Relaxed structures from a DFT study of these cases:
- N on Si's site with added H near the interface of Si2N2O on Si(001)
- N on Si's site near the interface of Si2N2O on Si(001)

They can include metastable forms and reference structures, such as a clean host or a free molecule. Learned potentials proposed many of the starting structures, and made any amorphous part.

A periodic cell (H9N51O25Si160, charge +1, net moment 1 μB), relaxed in r2SCAN:
245
Lattice="11.5491 0 0 0 11.5491 0 -0.0578 0.2343 28.0609" pbc="T T T"
O 7.353 7.462 0.098
N 11.331 0.241 0.173
N 3.506 3.338 0.367
Si 9.493 3.927 0.727
Si 6.542 11.491 0.679
Si 1.387 0.338 0.897
Si 5.107 3.71 0.928
Si 5.899 7.63 0.873
Si 1.371 7.773 0.916
Si 9.706 0.11 0.991
Si 10.486 7.817 0.99
Si 2.082 4.032 1.15
Si 1.912 9.815 2.038
Si 5.829 1.82 2.106
Si 9.634 5.883 2.085
Si 5.978 9.648 2.1
Si 5.601 5.716 2.2
Si 9.77 9.685 2.249
Si 9.538 2.076 2.252
Si 1.683 2.092 2.415
Si 1.935 5.99 2.375
Si 3.915 9.767 3.374
Si 3.823 1.929 3.483
Si 7.666 5.828 3.457
Si 7.641 2.001 3.592
Si 11.484 5.787 3.604
Si 7.806 9.63 3.568
Si 0.107 9.76 3.612
Si 11.372 2.053 3.744
Si 3.841 5.942 3.698
Si 7.724 0.044 4.908
Si 3.853 0.056 4.879
Si 3.855 3.891 4.868
Si 7.699 3.947 4.899
Si 7.717 7.723 4.919
Si 0.001 7.783 4.915
Si 3.89 7.913 4.916
Si 11.532 0.086 5.01
Si 11.495 3.957 5.05
Si 5.784 0.074 6.249
Si 5.77 3.952 6.244
Si 1.95 0.084 6.286
Si 9.603 0.059 6.337
Si 1.951 3.906 6.266
Si 9.568 3.945 6.346
Si 1.942 7.803 6.262
Si 5.803 7.822 6.292
Si 9.637 7.779 6.316
Si 1.955 2.006 7.642
Si 5.795 2.023 7.599
Si 1.963 5.845 7.594
Si 5.774 5.862 7.621
Si 1.924 9.713 7.647
Si 9.614 2 7.675
Si 9.625 5.857 7.688
Si 5.802 9.74 7.657
Si 9.614 9.711 7.716
Si 0.024 2.006 8.999
Si 3.883 2.036 8.978
Si 7.685 2.018 9.014
Si 0.049 5.814 8.982
Si 3.854 5.851 8.976
Si 7.688 5.859 9.016
Si 0.033 9.732 9.048
Si 3.863 9.717 8.992
Si 7.683 9.753 9.075
Si 3.888 0.119 10.326
Si 0.036 7.741 10.314
Si 3.855 7.769 10.317
Si 0.071 0.139 10.419
Si 7.686 0.154 10.443
Si 0.045 3.901 10.392
Si 3.865 3.946 10.362
Si 7.719 3.924 10.391
Si 7.669 7.781 10.357
Si 9.643 7.745 11.625
Si 9.667 0.124 11.732
Si 5.779 3.925 11.729
Si 5.743 7.739 11.703
Si 1.947 7.791 11.677
Si 5.72 0.136 11.791
Si 2.051 0.208 11.776
Si 1.967 3.924 11.781
Si 9.664 3.895 11.753
Si 9.648 9.667 12.943
Si 9.593 5.867 13.035
Si 5.706 9.671 13.003
Si 1.951 9.755 12.963
Si 5.752 5.825 13.104
Si 1.954 5.891 13.076
Si 9.727 1.992 13.181
Si 5.562 2.083 13.18
Si 2.317 2.098 13.28
N 3.983 2.347 14.065
Si 7.691 9.531 14.202
Si 0.027 9.848 14.264
Si 7.697 5.763 14.447
Si -0.03 6.041 14.35
Si 3.788 9.604 14.368
Si 7.689 1.931 14.491
Si 3.839 5.705 14.5
Si 0.191 2.018 14.67
Si 4.034 3.492 15.448
Si 7.649 11.359 15.584
Si 11.506 4.19 15.745
Si 7.623 7.72 15.719
Si -0.025 8.024 15.658
Si 3.771 7.697 15.766
Si 7.87 3.871 15.875
Si 11.465 11.5 15.942
Si 3.822 11.235 16.023
H 2.834 3.158 16.278
Si 9.559 8.226 16.918
Si 5.89 10.588 16.924
Si 5.932 3.493 17.101
Si 1.816 7.895 17.101
Si 5.674 8.106 17.054
Si 9.36 11.133 17.155
Si 9.748 4.43 17.343
Si 1.805 11.085 17.29
Si 1.316 4.77 17.496
O 9.276 1.018 17.991
N 1.853 9.432 18.02
N 9.091 9.601 18.046
N 1.559 6.346 18.105
N 6.098 2.095 18.209
H 10.136 3.341 18.266
O 5.318 7.222 18.424
O 1.466 3.513 18.494
N 6.174 4.599 18.514
Si 9.764 6.61 18.501
N 1.89 0.654 18.62
Si 6.161 0.418 18.726
N 8.237 7.167 19.087
Si 1.69 2.189 19.443
Si 6.592 3.211 19.44
Si 5.466 5.915 19.387
Si 8.828 1.452 19.478
Si 8.275 8.866 19.48
N 4.836 11.199 19.608
Si 3.3 0.342 19.718
N 10.974 7.067 19.718
Si 1.622 9.468 19.726
Si 1.063 6.604 19.806
N 7.498 0.447 19.876
N 3.341 2.055 19.947
N 8.2 3.016 19.923
H 7.865 6.692 19.907
O 6.782 9.375 19.923
N 4.065 5.121 19.994
O 0.044 9.685 20.049
O 10.107 1.177 20.433
N 2.074 7.93 20.392
N 2.503 10.637 20.624
Si 4.09 3.405 20.657
O 5.681 3.086 20.793
N 1.314 5.308 20.818
O 6.248 6.418 20.796
Si 10.803 8.45 20.762
Si 5.487 9.994 20.761
N 0.78 2.493 20.944
N 9.185 8.818 20.952
Si 2.984 5.462 21.265
N 4.715 8.559 21.424
Si 7.475 0.326 21.596
Si 10.809 2.077 21.593
Si 8.387 3.27 21.65
O 10.001 3.505 21.755
Si 1.326 3.888 21.82
Si 3.071 8.13 21.846
N 3.043 3.864 21.883
N 6.004 11.126 21.989
H 7.64 4.44 22.087
Si 5.898 7.409 22.081
O 11.501 8.25 22.214
Si 2.409 10.788 22.302
N 8.689 10.98 22.36
N 8.015 1.774 22.467
N 3.036 6.575 22.535
Si 8.649 9.296 22.507
O 3.596 0.206 22.713
N 7.144 8.451 22.734
O 1.053 11.424 22.853
N 2.603 9.272 23.014
Si 5.118 0.335 23.221
N 10.728 1.436 23.212
Si 9.111 0.73 23.418
N 5.153 2.049 23.374
N 5.374 6.36 23.449
H 6.035 2.538 23.455
N 0.786 4.253 23.451
H 6.758 8.737 23.635
Si 11.081 8.097 23.778
Si 0.791 1.093 23.894
O 7.942 6.055 23.851
N 10.531 6.511 23.94
N 9.698 9.128 23.94
N 2.18 2.13 23.964
Si 3.769 5.969 24.007
Si 3.857 2.607 24.306
Si 11.309 5.113 24.434
N 3.477 4.316 24.451
Si 6.523 5.964 24.603
Si 1.872 3.681 24.693
Si 2.194 9.379 24.673
Si 9.2 5.953 24.817
N 5.396 11.368 24.814
N 0.871 8.238 24.866
N 8.502 11.589 24.916
N 9.865 4.366 25.021
H 1.791 10.722 24.962
H 5.257 10.413 25.115
O 6.546 4.47 25.228
Si 9.178 10.054 25.299
N 3.211 6.802 25.41
O 0.545 0.72 25.452
O 6.425 7.124 25.752
O 3.451 9.312 25.766
N 0.683 5.533 25.87
Si 1.513 6.993 25.882
N 4.118 2.079 25.971
Si 5.409 0.978 26.08
O 8.044 9.212 26.123
N 6.85 1.967 26.157
O 8.906 6.706 26.227
N 9.786 1.756 26.333
O 10.391 10.505 26.295
Si 8.248 1.001 26.384
N 1.623 3.237 26.355
Si 9.754 3.451 26.454
Si 10.965 0.49 26.553
Si 6.868 3.635 26.609
Si 7.683 7.714 26.598
Si 3.553 7.95 26.665
Si 2.941 2.437 27.157
Si 0.796 4.429 27.271
N 8.363 3.899 27.374
N 1.992 7.668 27.401
O 5.448 11.656 27.464
O 5.774 4.261 27.581
H 10.025 8.186 27.638
N 10.782 4.006 27.699
O 4.72 8.021 27.743
O 2.414 1.013 27.794
N 8.142 0.3 28.014

A periodic cell (H9N51O25Si160, charge +2), relaxed in r2SCAN:
245
Lattice="11.5491 0 0 0 11.5491 0 -0.0578 0.2343 28.0609" pbc="T T T"
O 7.355 7.462 0.099
N 11.329 0.243 0.176
N 3.505 3.339 0.37
Si 9.491 3.929 0.724
Si 6.543 11.491 0.677
Si 1.387 0.338 0.897
Si 5.106 3.711 0.927
Si 5.901 7.63 0.873
Si 1.37 7.774 0.915
Si 9.705 0.111 0.992
Si 10.485 7.816 0.99
Si 2.081 4.033 1.151
Si 1.911 9.815 2.039
Si 5.826 1.819 2.106
Si 9.632 5.884 2.084
Si 5.978 9.648 2.101
Si 5.601 5.716 2.2
Si 9.769 9.684 2.249
Si 9.537 2.078 2.251
Si 1.681 2.092 2.416
Si 1.933 5.992 2.375
Si 3.914 9.766 3.373
Si 3.821 1.925 3.481
Si 7.665 5.826 3.455
Si 7.638 1.998 3.589
Si 11.482 5.786 3.602
Si 7.805 9.628 3.568
Si 0.105 9.758 3.611
Si 11.369 2.05 3.742
Si 3.841 5.94 3.696
Si 7.722 0.041 4.907
Si 3.851 0.053 4.879
Si 3.853 3.889 4.865
Si 7.696 3.944 4.897
Si 7.716 7.719 4.919
Si -0.001 7.78 4.913
Si 3.889 7.911 4.915
Si 11.529 0.083 5.009
Si 11.494 3.954 5.047
Si 5.782 0.072 6.246
Si 5.767 3.947 6.24
Si 1.948 0.082 6.283
Si 9.6 0.056 6.335
Si 1.949 3.902 6.261
Si 9.566 3.939 6.341
Si 1.94 7.8 6.258
Si 5.801 7.818 6.29
Si 9.637 7.773 6.315
Si 1.952 2.004 7.639
Si 5.792 2.019 7.596
Si 1.961 5.842 7.589
Si 5.772 5.856 7.618
Si 1.922 9.709 7.642
Si 9.612 1.997 7.673
Si 9.623 5.847 7.687
Si 5.801 9.737 7.653
Si 9.613 9.706 7.712
Si 0.022 2.005 8.994
Si 3.879 2.033 8.974
Si 7.682 2.014 9.01
Si 0.049 5.805 8.979
Si 3.851 5.843 8.972
Si 7.686 5.845 9.012
Si 0.031 9.727 9.043
Si 3.86 9.713 8.985
Si 7.681 9.746 9.069
Si 3.884 0.115 10.318
Si 0.033 7.734 10.305
Si 3.853 7.765 10.307
Si 7.672 7.771 10.346
Si 0.068 0.135 10.411
Si 7.686 0.148 10.435
Si 0.046 3.894 10.395
Si 3.861 3.939 10.36
Si 7.711 3.913 10.396
Si 9.64 7.74 11.619
Si 9.666 0.127 11.725
Si 5.767 3.907 11.736
Si 5.743 7.718 11.687
Si 1.942 7.78 11.666
Si 5.719 0.13 11.78
Si 2.047 0.207 11.768
Si 1.971 3.911 11.789
Si 9.662 3.897 11.751
Si 9.654 9.667 12.929
Si 1.93 9.75 12.944
Si 9.588 5.868 13.034
Si 5.734 9.656 12.97
Si 5.747 5.812 13.102
Si 1.945 5.886 13.073
Si 9.73 1.995 13.173
Si 5.56 2.059 13.192
Si 2.315 2.078 13.292
N 3.986 2.266 14.127
Si 7.698 9.528 14.194
Si 11.512 6.04 14.35
Si 3.794 9.549 14.302
Si 0.022 9.847 14.266
Si 7.689 5.759 14.448
Si 7.696 1.947 14.483
Si 3.829 5.683 14.493
Si 0.19 2.03 14.668
Si 4.033 3.475 15.469
Si 7.683 11.371 15.554
Si 7.633 7.726 15.709
Si 11.512 8.023 15.656
Si 11.506 4.197 15.751
Si 3.759 7.677 15.772
Si 7.872 3.874 15.884
Si 11.454 11.513 15.928
Si 3.85 10.991 16.097
H 2.833 3.14 16.297
Si 9.556 8.228 16.927
Si 5.974 10.598 16.943
Si 5.935 3.5 17.111
Si 1.797 7.894 17.102
Si 5.669 8.094 17.052
Si 9.362 11.139 17.165
Si 1.754 11.101 17.312
Si 9.749 4.432 17.35
Si 1.32 4.779 17.5
O 9.271 1.021 17.993
N 1.859 9.446 18.011
N 9.084 9.607 18.043
N 1.556 6.357 18.107
N 6.098 2.102 18.214
H 10.142 3.342 18.269
O 5.315 7.221 18.417
O 1.47 3.522 18.495
N 6.178 4.607 18.516
Si 9.762 6.612 18.512
N 1.893 0.67 18.616
Si 6.166 0.436 18.75
N 8.234 7.174 19.087
Si 6.598 3.22 19.448
Si 5.465 5.918 19.395
Si 8.833 1.46 19.485
Si 1.691 2.205 19.453
Si 8.273 8.871 19.487
N 4.835 11.203 19.603
Si 3.302 0.351 19.726
N 10.972 7.069 19.722
Si 1.627 9.472 19.731
Si 1.062 6.609 19.816
N 7.502 0.457 19.884
N 3.344 2.063 19.945
N 8.205 3.024 19.925
H 7.856 6.699 19.905
O 6.777 9.384 19.912
N 4.065 5.125 19.994
O 0.043 9.682 20.027
O 10.115 1.183 20.431
N 2.078 7.936 20.389
N 2.497 10.648 20.621
Si 4.093 3.41 20.664
O 5.684 3.092 20.795
N 1.316 5.312 20.82
O 6.25 6.427 20.793
Si 10.803 8.457 20.763
Si 5.49 9.998 20.767
N 0.783 2.499 20.947
N 9.185 8.828 20.952
Si 2.986 5.467 21.269
N 4.716 8.564 21.422
Si 7.479 0.334 21.606
Si 10.811 2.081 21.598
Si 8.393 3.279 21.658
O 10.006 3.511 21.754
Si 1.328 3.893 21.829
N 3.044 3.869 21.885
Si 3.074 8.136 21.852
N 6.005 11.135 21.988
H 7.644 4.45 22.088
Si 5.899 7.413 22.087
O -0.045 8.265 22.212
Si 2.409 10.796 22.304
N 8.693 10.987 22.363
N 8.021 1.782 22.471
N 3.037 6.581 22.536
Si 8.651 9.304 22.513
O 3.599 0.221 22.691
N 7.141 8.463 22.73
O 1.053 11.432 22.852
N 2.609 9.282 23.015
Si 5.115 0.344 23.22
N 10.73 1.442 23.215
Si 9.115 0.736 23.425
N 5.153 2.058 23.374
N 5.375 6.364 23.448
H 6.037 2.541 23.474
N 0.786 4.257 23.452
H 6.751 8.757 23.628
O 7.941 6.063 23.847
Si 11.083 8.103 23.779
Si 0.794 1.099 23.9
N 10.533 6.517 23.935
N 9.699 9.132 23.941
N 2.181 2.137 23.965
Si 3.771 5.974 24.011
Si 3.858 2.614 24.311
Si 11.309 5.119 24.434
N 3.477 4.321 24.452
Si 6.524 5.968 24.604
Si 1.872 3.688 24.699
Si 2.197 9.385 24.676
Si 9.201 5.959 24.814
N 5.388 11.373 24.811
N 0.875 8.243 24.864
N 8.501 11.592 24.918
N 9.864 4.372 25.018
H 1.795 10.73 24.959
H 5.254 10.416 25.111
O 6.547 4.473 25.225
Si 9.178 10.057 25.304
N 3.213 6.809 25.41
O 0.547 0.723 25.455
O 6.424 7.127 25.752
O 3.452 9.318 25.769
N 0.687 5.535 25.868
Si 1.514 6.997 25.882
N 4.119 2.082 25.974
Si 5.408 0.98 26.081
O 8.043 9.216 26.125
N 6.849 1.968 26.155
O 8.907 6.711 26.224
N 9.786 1.76 26.332
O 10.392 10.509 26.296
Si 8.248 1.005 26.386
N 1.623 3.24 26.358
Si 9.753 3.455 26.451
Si 10.965 0.494 26.555
Si 6.867 3.638 26.607
Si 7.683 7.717 26.599
Si 3.554 7.955 26.667
Si 2.94 2.438 27.159
Si 0.795 4.432 27.272
N 8.361 3.902 27.372
N 1.992 7.672 27.402
O 5.449 11.654 27.462
O 5.771 4.261 27.579
H 10.026 8.183 27.637
N 10.78 4.011 27.698
O 4.72 8.023 27.745
O 2.414 1.013 27.796
N 8.142 0.303 28.015

A periodic cell (H9N51O25Si160, charge +2), relaxed in r2SCAN:
245
Lattice="11.5491 0 0 0 11.5491 0 -0.0578 0.2343 28.0609" pbc="T T T"
O 7.351 7.468 0.105
N 11.324 0.235 0.174
N 3.5 3.337 0.364
Si 9.486 3.922 0.719
Si 6.539 11.487 0.675
Si 1.38 0.338 0.894
Si 5.099 3.707 0.923
Si 5.893 7.631 0.871
Si 1.364 7.773 0.908
Si 9.7 0.108 0.987
Si 10.478 7.818 0.99
Si 2.075 4.033 1.139
Si 1.904 9.815 2.037
Si 5.82 1.819 2.104
Si 9.625 5.884 2.08
Si 5.97 9.649 2.102
Si 9.53 2.076 2.25
Si 5.594 5.717 2.197
Si 9.764 9.685 2.254
Si 1.678 2.096 2.409
Si 1.928 5.993 2.367
Si 3.905 9.773 3.372
Si 3.814 1.934 3.478
Si 7.657 5.836 3.455
Si 7.63 2.009 3.588
Si 11.479 5.792 3.595
Si 7.796 9.637 3.571
Si 0.102 9.765 3.612
Si 11.366 2.059 3.735
Si 3.833 5.945 3.692
Si 3.841 0.064 4.876
Si 7.713 0.054 4.908
Si 3.845 3.897 4.862
Si 7.689 3.956 4.897
Si 7.705 7.731 4.925
Si 0.003 7.784 4.915
Si 3.878 7.918 4.912
Si 11.53 0.095 5.004
Si 11.496 3.964 5.04
Si 5.769 0.087 6.244
Si 5.757 3.964 6.239
Si 1.942 0.098 6.288
Si 9.599 0.077 6.326
Si 1.945 3.916 6.264
Si 9.567 3.957 6.33
Si 1.939 7.812 6.27
Si 5.782 7.832 6.296
Si 9.636 7.785 6.307
Si 1.941 2.021 7.645
Si 5.777 2.036 7.593
Si 1.959 5.851 7.6
Si 5.751 5.869 7.625
Si 9.624 2.02 7.665
Si 9.63 5.859 7.68
Si 1.92 9.73 7.651
Si 9.634 9.728 7.694
Si 5.778 9.759 7.657
Si 0.018 2.036 9.015
Si 7.679 2.035 8.983
Si 3.868 2.057 8.981
Si 0.046 5.833 8.984
Si 3.839 5.855 9
Si 7.681 5.87 8.99
Si 7.69 9.734 9.021
Si 3.845 9.754 9.016
Si 0.034 9.766 9.055
Si 0.025 7.767 10.3
Si 3.84 7.793 10.318
Si 7.683 7.787 10.329
Si 7.755 0.141 10.355
Si 0.096 0.177 10.443
Si 3.85 0.172 10.362
Si 0.04 3.934 10.413
Si 3.823 3.94 10.396
Si 7.727 3.933 10.366
Si 9.64 7.746 11.619
Si 9.669 0.126 11.726
Si 5.763 3.96 11.723
Si 5.755 7.725 11.661
Si 1.925 7.846 11.668
Si 5.782 11.635 11.689
Si 9.642 3.921 11.756
Si 1.935 3.987 11.848
Si 2.041 0.335 11.875
Si 6.113 2.018 12.94
Si 5.782 9.659 12.948
Si 9.668 9.668 12.932
Si 1.902 9.82 12.944
Si 9.584 5.883 13.049
Si 5.765 5.85 13.108
Si 1.91 5.981 13.095
Si 9.712 2.003 13.155
Si 2.013 2.256 13.495
Si 7.72 9.524 14.195
Si 3.818 9.655 14.225
Si 0.017 9.846 14.297
Si 11.488 6.009 14.387
Si 7.685 5.769 14.461
Si 3.837 5.854 14.464
Si 7.789 1.949 14.56
Si -0.025 2.093 14.727
N 3.275 2.592 14.764
H 3.681 1.722 15.104
Si 7.712 11.35 15.564
Si 7.631 7.737 15.725
Si -0.033 8.002 15.664
Si 3.764 7.813 15.769
Si 7.781 3.902 15.927
Si 3.655 3.961 15.902
Si 11.491 4.222 15.869
Si 11.442 11.522 15.939
Si 3.862 10.823 16.171
Si 9.565 8.22 16.933
Si 6.021 10.608 16.976
Si 1.801 7.84 17.113
Si 5.679 8.116 17.08
Si 5.805 3.576 17.172
Si 9.381 11.12 17.19
Si 1.758 4.638 17.322
Si 1.743 11.047 17.329
Si 9.692 4.425 17.351
O 9.25 1.011 17.995
N 1.658 6.291 18.044
N 1.815 9.4 18.022
N 9.093 9.593 18.06
N 6.045 2.134 18.231
H 10.07 3.339 18.277
O 5.299 7.223 18.422
O 1.483 3.478 18.469
Si 9.752 6.577 18.492
N 1.918 0.639 18.602
N 6.2 4.638 18.557
Si 6.141 0.464 18.767
N 8.23 7.16 19.077
Si 1.704 2.196 19.427
Si 5.456 5.929 19.423
Si 8.823 1.459 19.489
Si 6.597 3.233 19.465
Si 8.283 8.846 19.5
N 4.831 11.178 19.601
Si 3.294 0.323 19.733
Si 1.09 6.536 19.713
N 10.996 7.032 19.669
Si 1.615 9.427 19.738
N 7.482 0.469 19.887
N 8.201 3.019 19.939
H 7.853 6.677 19.889
O 6.793 9.376 19.928
N 3.349 2.031 19.961
N 4.065 5.113 20.005
O 0.039 9.646 20.058
O 10.103 1.162 20.429
N 2.081 7.888 20.366
N 2.49 10.614 20.618
Si 4.088 3.389 20.674
O 5.684 3.095 20.814
N 1.312 5.285 20.796
O 6.25 6.434 20.81
Si 10.818 8.386 20.755
Si 5.492 9.982 20.769
N 0.784 2.47 20.933
N 9.199 8.77 20.961
Si 2.97 5.449 21.267
N 4.71 8.553 21.427
Si 7.473 0.322 21.607
Si 10.817 2.057 21.589
Si 8.397 3.262 21.67
O 10.012 3.487 21.758
Si 1.315 3.874 21.803
Si 3.061 8.107 21.834
N 3.033 3.85 21.887
N 6.002 11.121 21.99
H 7.656 4.434 22.112
Si 5.894 7.413 22.104
O -0.037 8.193 22.208
Si 2.401 10.767 22.299
N 8.693 10.966 22.347
N 8.019 1.763 22.478
N 3.03 6.559 22.536
Si 8.659 9.282 22.506
N 7.14 8.46 22.74
O 3.593 11.736 22.698
O 1.049 11.406 22.851
N 2.593 9.25 23.004
Si 5.108 0.322 23.222
N 10.731 1.418 23.209
Si 9.119 0.712 23.415
N 5.147 2.035 23.373
N 0.779 4.237 23.442
H 6.032 2.521 23.454
N 5.368 6.36 23.46
H 6.744 8.788 23.624
Si 11.085 8.074 23.772
Si 0.793 1.076 23.894
O 7.934 6.056 23.862
N 10.521 6.496 23.944
N 9.712 9.119 23.932
N 2.18 2.113 23.965
Si 3.763 5.957 24.009
Si 3.855 2.598 24.307
N 3.472 4.303 24.448
Si 11.301 5.096 24.427
Si 6.516 5.957 24.613
Si 1.867 3.666 24.683
Si 2.192 9.361 24.664
Si 9.195 5.94 24.826
N 5.382 11.353 24.815
N 0.87 8.222 24.863
N 8.504 11.569 24.911
N 9.856 4.35 25.02
H 1.795 10.706 24.952
H 5.223 10.402 25.12
O 6.54 4.457 25.225
Si 9.184 10.036 25.296
N 3.206 6.784 25.417
O 0.546 0.703 25.453
O 6.417 7.106 25.772
O 3.452 9.296 25.755
N 0.672 5.523 25.867
Si 1.507 6.979 25.881
N 4.117 2.072 25.973
Si 5.403 0.966 26.078
O 8.049 9.194 26.116
N 6.847 1.951 26.152
O 8.902 6.687 26.241
N 9.782 1.74 26.331
N 1.617 3.227 26.349
O 10.39 10.491 26.3
Si 8.245 0.984 26.376
Si 9.749 3.434 26.451
Si 10.963 0.476 26.55
Si 6.863 3.62 26.603
Si 7.681 7.702 26.604
Si 3.549 7.939 26.662
Si 2.936 2.432 27.151
Si 0.788 4.419 27.261
N 8.357 3.883 27.372
N 1.986 7.663 27.399
O 5.442 11.647 27.466
O 5.773 4.249 27.58
H 10.014 8.191 27.64
N 10.777 3.992 27.699
O 4.709 8.02 27.748
O 2.411 1.009 27.797
N 8.137 0.291 28.014

A periodic cell (H9N51O25Si160), relaxed in r2SCAN:
245
Lattice="11.5491 0 0 0 11.5491 0 -0.0578 0.2343 28.0609" pbc="T T T"
O 7.351 7.471 0.095
N 11.332 0.227 0.166
N 3.508 3.332 0.36
Si 9.498 3.911 0.725
Si 6.544 11.485 0.677
Si 1.389 0.332 0.891
Si 5.108 3.699 0.928
Si 5.893 7.628 0.867
Si 1.374 7.767 0.909
Si 9.707 0.097 0.987
Si 10.486 7.806 0.996
Si 2.083 4.022 1.142
Si 1.914 9.808 2.038
Si 5.828 1.811 2.112
Si 9.636 5.869 2.088
Si 5.977 9.641 2.105
Si 5.6 5.71 2.196
Si 9.539 2.061 2.255
Si 9.771 9.674 2.257
Si 1.683 2.084 2.413
Si 1.939 5.981 2.365
Si 3.913 9.757 3.384
Si 3.82 1.918 3.49
Si 7.663 5.817 3.463
Si 7.641 1.989 3.6
Si 11.494 5.776 3.602
Si 7.804 9.615 3.582
Si 0.112 9.749 3.618
Si 11.375 2.042 3.747
Si 3.84 5.929 3.698
Si 3.848 0.046 4.891
Si 3.852 3.882 4.877
Si 7.696 3.936 4.911
Si 7.715 7.705 4.939
Si 0.015 7.766 4.919
Si 3.887 7.897 4.924
Si 7.721 11.581 4.923
Si 11.535 0.075 5.017
Si 11.5 3.948 5.054
Si 1.947 0.074 6.305
Si 5.777 0.063 6.265
Si 1.95 3.895 6.282
Si 5.764 3.938 6.259
Si 9.654 7.75 6.318
Si 1.948 7.787 6.286
Si 5.788 7.804 6.312
Si 9.608 11.594 6.347
Si 9.573 3.937 6.351
Si 5.786 2.011 7.62
Si 1.968 5.826 7.626
Si 5.76 5.842 7.649
Si 1.952 1.999 7.665
Si 9.623 1.995 7.681
Si 9.635 5.836 7.714
Si 1.927 9.702 7.67
Si 5.785 9.728 7.676
Si 9.627 9.681 7.708
Si 0.023 2.002 9.028
Si 3.873 2.025 9.012
Si 7.694 2.007 9.012
Si 0.062 5.784 9.027
Si 3.847 5.813 9.031
Si 7.684 5.841 9.027
Si 3.852 9.726 9.039
Si 7.694 9.712 9.049
Si 0.033 9.716 9.067
Si 0.025 7.727 10.34
Si 3.845 7.757 10.337
Si 0.071 0.13 10.44
Si 3.889 0.135 10.395
Si 7.713 0.107 10.384
Si 3.869 3.903 10.442
Si 7.704 3.911 10.398
Si 7.653 7.765 10.37
Si 0.069 3.872 10.467
Si 9.623 7.732 11.645
Si 9.652 0.11 11.724
Si 5.724 7.721 11.729
Si 1.938 7.766 11.702
Si 2.025 0.226 11.845
Si 5.804 0.159 11.756
Si 5.798 3.836 11.787
Si 9.642 3.901 11.765
Si 1.993 3.86 11.918
Si 9.63 9.663 12.95
Si 1.916 9.747 12.965
Si 5.704 9.704 12.966
Si 5.74 5.779 13.102
Si 1.919 5.882 13.122
Si 9.565 5.865 13.069
Si 5.64 1.99 13.241
Si 9.654 1.986 13.16
Si 2.054 2.023 13.532
Si 7.664 9.561 14.2
Si 0.001 9.831 14.283
Si 3.782 9.777 14.336
Si 11.483 5.994 14.393
Si 7.694 1.953 14.459
Si 3.834 5.713 14.502
Si 7.652 5.784 14.477
Si 11.488 2.048 14.695
N 3.03 2.037 15.339
Si 7.645 11.407 15.564
Si 3.761 7.793 15.7
Si 7.581 7.773 15.724
Si 11.512 8.001 15.669
H 2.187 1.98 15.936
Si 7.785 3.872 15.88
Si 11.492 4.191 15.854
Si 11.391 11.501 15.941
Si 3.707 11.617 15.877
Si 3.697 3.793 16.024
Si 5.798 10.78 16.831
Si 9.537 8.228 16.905
Si 5.611 8.204 17.041
Si 1.841 7.864 17.068
Si 5.849 3.582 17.175
Si 9.323 11.13 17.161
Si 9.682 4.419 17.323
Si 1.752 4.624 17.321
Si 1.774 11.117 17.264
O 9.264 1.02 17.995
N 1.679 6.292 18.017
N 1.907 9.456 17.965
N 9.076 9.597 18.046
N 6.064 2.169 18.257
H 10.051 3.356 18.283
O 5.292 7.28 18.408
O 1.438 3.497 18.496
Si 9.745 6.582 18.456
N 1.89 0.662 18.613
N 6.222 4.671 18.557
Si 6.139 0.481 18.721
N 8.237 7.156 19.087
Si 1.69 2.205 19.433
Si 5.46 5.974 19.384
Si 8.823 1.472 19.477
Si 6.604 3.271 19.476
Si 8.28 8.852 19.47
N 11.005 7.046 19.631
N 4.837 11.21 19.598
Si 3.296 0.345 19.705
Si 1.098 6.551 19.672
Si 1.648 9.453 19.674
N 7.484 0.474 19.867
H 7.887 6.676 19.912
O 6.793 9.387 19.914
N 3.345 2.055 19.952
N 8.203 3.031 19.954
N 4.067 5.142 19.978
O 0.067 9.652 20.007
N 2.094 7.907 20.327
O 10.098 1.187 20.436
Si 4.089 3.42 20.648
N 2.505 10.628 20.6
Si 10.833 8.404 20.709
Si 5.492 10.006 20.742
O 5.682 3.135 20.822
N 1.311 5.316 20.785
O 6.239 6.456 20.797
N 0.783 2.49 20.949
N 9.215 8.795 20.931
Si 2.973 5.476 21.238
N 4.714 8.581 21.421
Si 7.477 0.331 21.584
Si 10.815 2.078 21.593
Si 8.397 3.27 21.674
O 10.009 3.504 21.782
Si 1.319 3.905 21.79
Si 3.062 8.127 21.801
N 3.037 3.88 21.869
N 6.01 11.128 21.981
H 7.651 4.436 22.125
Si 5.895 7.435 22.083
O -0.037 8.2 22.177
Si 2.404 10.778 22.275
N 8.696 10.976 22.336
N 8.017 1.769 22.477
N 3.039 6.581 22.515
Si 8.672 9.291 22.476
N 7.157 8.463 22.724
O 3.596 11.729 22.715
O 1.055 11.424 22.835
N 2.58 9.258 22.98
Si 5.118 0.322 23.213
N 10.732 1.427 23.211
Si 9.117 0.718 23.406
N 5.154 2.035 23.369
H 6.036 2.529 23.414
N 0.792 4.259 23.44
N 5.373 6.376 23.45
H 6.773 8.784 23.614
Si 11.09 8.077 23.741
Si 0.797 1.086 23.884
O 7.939 6.059 23.856
N 10.525 6.5 23.935
N 9.721 9.125 23.911
N 2.188 2.123 23.956
Si 3.766 5.971 23.986
Si 3.864 2.604 24.296
N 3.485 4.312 24.435
Si 11.309 5.105 24.429
Si 6.518 5.966 24.603
Si 2.192 9.361 24.639
Si 1.88 3.675 24.67
Si 9.2 5.943 24.818
N 0.873 8.22 24.841
N 5.397 11.358 24.81
H 1.786 10.701 24.94
N 8.51 11.571 24.905
N 9.864 4.355 25.018
H 5.23 10.408 25.115
O 6.545 4.47 25.227
Si 9.196 10.038 25.278
O 0.556 0.714 25.446
N 3.205 6.786 25.404
O 3.455 9.297 25.732
O 6.424 7.119 25.761
N 0.665 5.537 25.875
Si 1.507 6.988 25.873
N 4.124 2.075 25.964
Si 5.413 0.972 26.07
N 6.857 1.956 26.145
O 8.066 9.195 26.105
O 8.906 6.688 26.234
N 9.789 1.741 26.325
N 1.63 3.243 26.338
O 10.405 10.492 26.279
Si 8.253 0.983 26.372
Si 9.757 3.436 26.449
Si 10.973 0.478 26.543
Si 6.872 3.624 26.602
Si 7.689 7.707 26.597
Si 3.551 7.945 26.647
Si 2.943 2.436 27.145
Si 0.796 4.424 27.262
N 8.366 3.884 27.37
N 1.989 7.675 27.388
O 5.45 11.654 27.46
O 5.78 4.241 27.581
H 10.022 8.179 27.645
N 10.786 3.985 27.697
O 4.713 8.022 27.734
O 2.409 1.013 27.784
N 8.144 0.288 28.007
